- In2GaAlO6 (P-6m2): PBEsol elastic modulus C33 298.1 GPa, elastic modulus C44 101.9 GPa, Poisson's ratio νH in the Hill approximation 0.310, longitudinal wave velocity of the polycrystalline aggregate 6.971 km/s, polycrystalline transverse sound velocity 3.656 km/s, elastic Debye temperature θD 543.2 K
- ordered Si0.5Ge2.5N4 (Pm), -0.8% biaxial strain in the (001) plane: PET-OMat-S (machine-learned potential) strain energy Es 1.804 meV/atom, ⟨σ∥⟩ (tension positive) -2.929 GPa
- MgNi2O3 (P-3m1), -3% biaxial strain in the (0001) plane: PET-OMat-S (machine-learned potential) atomic volume 9 Å³ per atom
- PbSi5Ge6 (P3m1): PET-OMAD-S (machine-learned potential) atomic volume 23 Å³ per atom
- TaMo (Cmmm), +1.2% shear strain between [100] and [010]: PBE electronic DOS in a window of about ±0.2 eV centered on the Fermi energy 0.725 states/eV per atom, average band velocity magnitude at EF 6.457 10⁵ m/s, strain energy Es 0.371 meV/atom, shear stress 0.586 GPa
- ordered FeTe0.5Se0.5 (R-3m): LDA (remark: doubtful) calculated electronic band gap 0.0 eV
- ordered Zr0.75Hf0.25O2 (P-4m2), +1.5% biaxial strain in the (001) plane: PBE calculated direct band gap 3.948 eV
- alpha-magnesium sulfate, -1.5% uniaxial strain along [010]: PBE0@PBE calculated electronic band gap 8.7 eV
- Rb2Na2PCl (R-3m): PBEsol (remark: doubtful) electronic DOS in a window of about ±0.2 eV centered on the Fermi energy 0.249 states/eV per atom
- LuYAl2O6 (P4/mmm): PBEsol electron effective mass 0.45 mₑ
- ordered AlP0.125As0.875 (Pm): PET-OMAD-S (machine-learned potential) lowest ω_opt(Γ) (< 0 if imaginary) 56.30 cm-1
- Ag3In (P-3m1), +2.4% biaxial strain in the (0001) plane, other dimensions held: r2SCAN (remark: without LO-TO splitting) highest-frequency Γ mode without LO–TO splitting 147 cm-1
- Ga6AlSb7 (R3): PBE length of lattice vector a 11.63 Å, unit-cell edge length c 10.76 Å, ρ_calc 5.127 g/cm^3, average nearest-neighbor distance 2.691 Å
- LaPbAlZrO6 (F-43m), on the lattice of LaPbAlTiO6: HSE03 calculated electronic band gap 4.4 eV
- O3-NaCoO2 (R-3m), +3% uniaxial strain along [1-100]: WC electron effective mass 1.12 mₑ
- AgWO3 (Pm-3m): PBEsol longitudinal wave velocity of the polycrystalline aggregate 5.818 km/s, polycrystalline transverse sound velocity 2.505 km/s, elastic Debye temperature θD 369.9 K